DFT results

At the SevenNet-l3i5+D3(BJ) (machine-learned potential) level, a tin substitutional on gallium in Ga2S2Te in I41md (on 1 of 12 sublattice sites) shows a substitutional energy of 0.9 eV.

At the PBEsol level, a tungsten substitutional on zirconium in BaZrAg2Sb4 in P4mm (on 1 of 4 sublattice sites) (remark: doubtful: it includes the strain energy of another functional's geometry) shows a substitutional energy of 4.5 eV.

According to LDA, a tellurium substitutional on iodine in Cs2FI in P4/mbm (on 1 of 8 sublattice sites) (remark: doubtful: it includes the strain energy of another functional's geometry) has a substitutional energy of 3.0 eV.

At the PET-OMAD-S (machine-learned potential) level, an iodine substitutional on selenium (next to 3 Sn) in TaSnSe4 in P-3m1 (on 1 of 16 sublattice sites) (remark: doubtful: it includes the strain energy of another functional's geometry) shows a substitutional energy of 0.0 eV.